DFT results

| Compound | Symmetry | Theory | Result |
|---|---|---|---|
| Ba3Ag2P4 | C2/m | r²SCAN+rVV10 | main component Vzz of the EFG tensor at Ag 16.7 ×10²¹ V/m²; asymmetry parameter η of the Ag EFG tensor 0.19 |
| Sc2Na2Sb2O | I4/mmm, tetragonal | DFT (r2SCAN) | main component Vzz of the EFG tensor at O -2.21 ×10²¹ V/m²; asymmetry parameter η of the O EFG tensor 0.00; magnitude of CQ(O) 1.37 MHz; highest nuclear quadrupole resonance frequency of oxygen 0.410 MHz |
| Y13Mg2 | P-1 | DFT (r2SCAN) | main component Vzz of the EFG tensor at Mg 0.35 ×10²¹ V/m²; asymmetry parameter η of the Mg EFG tensor 0.98; magnitude of CQ(Mg) 1.68 MHz; highest nuclear quadrupole resonance frequency of magnesium 0.445 MHz |
| Na3Ca2SbO6 | Fddd | DFT (r2SCAN) | main component Vzz of the EFG tensor at Ca 3.35 ×10²¹ V/m²; asymmetry parameter η of the Ca EFG tensor 0.07; magnitude of CQ(Ca) 3.31 MHz; highest nuclear quadrupole resonance frequency of calcium 0.708 MHz; main component Vzz of the EFG tensor at Sb -1.89 ×10²¹ V/m²; asymmetry parameter η of the Sb EFG tensor 0.29 |
| TaTiMg2N4 | P2/m, monoclinic | DFT (r2SCAN) | main component Vzz of the EFG tensor at Ti -1.10 ×10²¹ V/m²; asymmetry parameter η of the Ti EFG tensor 0.51; magnitude of CQ(Ti) 6.57 MHz; highest nuclear quadrupole resonance frequency of titanium 1.37 MHz; main component Vzz of the EFG tensor at Ta -5.28 ×10²¹ V/m²; asymmetry parameter η of the Ta EFG tensor 0.75 |
| TaEu2CaO6 | P2_1/c, monoclinic | DFT (r2SCAN) | main component Vzz of the EFG tensor at Ca -1.13 ×10²¹ V/m²; asymmetry parameter η of the Ca EFG tensor 0.51; magnitude of CQ(Ca) 1.12 MHz; highest nuclear quadrupole resonance frequency of calcium 0.233 MHz; main component Vzz of the EFG tensor at Ta -6.23 ×10²¹ V/m²; asymmetry parameter η of the Ta EFG tensor 0.93 |
| AlSrSiH | P3m1, trigonal | DFT (r2SCAN) | main component Vzz of the EFG tensor at Sr 2.48 ×10²¹ V/m²; asymmetry parameter η of the Sr EFG tensor 0.00; magnitude of CQ(Sr) 18.3 MHz; highest nuclear quadrupole resonance frequency of strontium 3.05 MHz; main component Vzz of the EFG tensor at Al 1.84 ×10²¹ V/m²; asymmetry parameter η of the Al EFG tensor 0.00 |
| Ga2Sc3 | P4/mbm, tetragonal | DFT (r2SCAN) | main component Vzz of the EFG tensor at Ga -4.36 ×10²¹ V/m²; asymmetry parameter η of the Ga EFG tensor 0.32; magnitude of CQ(Ga) 18.0 MHz; highest nuclear quadrupole resonance frequency of gallium 9.16 MHz |
| Sn4GeSe5 | I4, tetragonal | r²SCAN+rVV10 | main component Vzz of the EFG tensor at Sn -1.46 ×10²¹ V/m²; asymmetry parameter η of the Sn EFG tensor 0.23; main component Vzz of the EFG tensor at Ge -3.98 ×10²¹ V/m²; asymmetry parameter η of the Ge EFG tensor 0.00; magnitude of CQ(Ge) 18.9 MHz; highest nuclear quadrupole resonance frequency of germanium 3.14 MHz |
| MnFr3Br5 | I4/mcm, tetragonal | r²SCAN+U+rVV10 | main component Vzz of the EFG tensor at Mn -0.41 ×10²¹ V/m²; asymmetry parameter η of the Mn EFG tensor 0.00; magnitude of CQ(Mn) 3.24 MHz; highest nuclear quadrupole resonance frequency of manganese 0.972 MHz |
| FeZr6S2 | Pnnm, orthorhombic | DFT (r2SCAN) | main component Vzz of the EFG tensor at Fe 6.32 ×10²¹ V/m²; asymmetry parameter η of the Fe EFG tensor 0.11 |
| Ga5Ni2Y | Immm, orthorhombic | DFT (r2SCAN) | main component Vzz of the EFG tensor at Y 7.32 ×10²¹ V/m²; asymmetry parameter η of the Y EFG tensor 0.09; main component Vzz of the EFG tensor at Ni 0.70 ×10²¹ V/m²; asymmetry parameter η of the Ni EFG tensor 0.60; magnitude of CQ(Ni) 2.73 MHz; highest nuclear quadrupole resonance frequency of nickel 1.45 MHz |
| IrFeY2O7 | Imma, orthorhombic | r²SCAN+U | main component Vzz of the EFG tensor at Fe 5.00 ×10²¹ V/m²; asymmetry parameter η of the Fe EFG tensor 0.86 |
| AgLaSi | P6_3mc, hexagonal | DFT (r2SCAN) | main component Vzz of the EFG tensor at La -1.51 ×10²¹ V/m²; asymmetry parameter η of the La EFG tensor 0.00; magnitude of CQ(La) 7.54 MHz; highest nuclear quadrupole resonance frequency of lanthanum 1.61 MHz; main component Vzz of the EFG tensor at Ag 20.2 ×10²¹ V/m²; asymmetry parameter η of the Ag EFG tensor 0.00 |
| Y2NiIr3Si4 | P-4m2 | DFT (r2SCAN) | main component Vzz of the EFG tensor at Y 4.89 ×10²¹ V/m²; asymmetry parameter η of the Y EFG tensor 0.28; main component Vzz of the EFG tensor at Ni -2.85 ×10²¹ V/m²; asymmetry parameter η of the Ni EFG tensor 0.00; magnitude of CQ(Ni) 11.2 MHz; highest nuclear quadrupole resonance frequency of nickel 5.58 MHz |
| Ba2CrTaS6 | Fm-3m | DFT (r2SCAN) | main component Vzz of the EFG tensor at Ba 0.007 ×10²¹ V/m²; asymmetry parameter η of the Ba EFG tensor 0.00; magnitude of CQ(Ba) 0.039 MHz; highest nuclear quadrupole resonance frequency of barium 0.020 MHz; main component Vzz of the EFG tensor at Cr 0.165 ×10²¹ V/m²; asymmetry parameter η of the Cr EFG tensor 0.00 |
| Ga4Mg3Ge2 | P-62m, hexagonal | DFT (r2SCAN) | main component Vzz of the EFG tensor at Mg 0.29 ×10²¹ V/m²; asymmetry parameter η of the Mg EFG tensor 0.41; magnitude of CQ(Mg) 1.37 MHz; highest nuclear quadrupole resonance frequency of magnesium 0.400 MHz; main component Vzz of the EFG tensor at Ge -6.60 ×10²¹ V/m²; asymmetry parameter η of the Ge EFG tensor 0.00 |
| Ti5Si2Sb2 | Cmce, orthorhombic | DFT (r2SCAN) | main component Vzz of the EFG tensor at Si 1.84 ×10²¹ V/m²; asymmetry parameter η of the Si EFG tensor 0.33; main component Vzz of the EFG tensor at Sb 8.96 ×10²¹ V/m²; asymmetry parameter η of the Sb EFG tensor 0.71; magnitude of CQ(Sb) 118 MHz; highest nuclear quadrupole resonance frequency of antimony 32.7 MHz |
| C7H10NO6P | P-1, triclinic | r²SCAN+rVV10 | main component Vzz of the EFG tensor at P -3.76 ×10²¹ V/m²; asymmetry parameter η of the P EFG tensor 0.94; main component Vzz of the EFG tensor at N 3.13 ×10²¹ V/m²; asymmetry parameter η of the N EFG tensor 0.11; magnitude of CQ(N) 1.55 MHz; highest nuclear quadrupole resonance frequency of nitrogen 1.20 MHz |
| Cu2NiMg | I4/mmm, tetragonal | DFT (r2SCAN) | main component Vzz of the EFG tensor at Mg 0.43 ×10²¹ V/m²; asymmetry parameter η of the Mg EFG tensor 0.00; magnitude of CQ(Mg) 2.09 MHz; highest nuclear quadrupole resonance frequency of magnesium 0.626 MHz; main component Vzz of the EFG tensor at Ni -2.46 ×10²¹ V/m²; asymmetry parameter η of the Ni EFG tensor 0.00 |
| potassium hexabromostannate (K2SnBr6) | P4/mnc, tetragonal | r²SCAN+rVV10 | main component Vzz of the EFG tensor at K 1.13 ×10²¹ V/m²; asymmetry parameter η of the K EFG tensor 0.36; magnitude of CQ(K) 1.65 MHz; highest nuclear quadrupole resonance frequency of potassium 0.840 MHz; main component Vzz of the EFG tensor at Sn 1.98 ×10²¹ V/m²; asymmetry parameter η of the Sn EFG tensor 0.00 |
| Ga11ZnFe4 | P2/m, monoclinic | DFT (r2SCAN) | main component Vzz of the EFG tensor at Zn -13.0 ×10²¹ V/m²; asymmetry parameter η of the Zn EFG tensor 0.06; magnitude of CQ(Zn) 38.5 MHz; highest nuclear quadrupole resonance frequency of zinc 11.5 MHz |
| Sn2SiSe4 | P2_1/c, monoclinic | r²SCAN+rVV10 | main component Vzz of the EFG tensor at Si 0.53 ×10²¹ V/m²; asymmetry parameter η of the Si EFG tensor 0.80 |
| ZnAs4 | P2_1/c, monoclinic | DFT (r2SCAN) | main component Vzz of the EFG tensor at Zn 5.91 ×10²¹ V/m²; asymmetry parameter η of the Zn EFG tensor 0.10; magnitude of CQ(Zn) 17.4 MHz; highest nuclear quadrupole resonance frequency of zinc 5.22 MHz |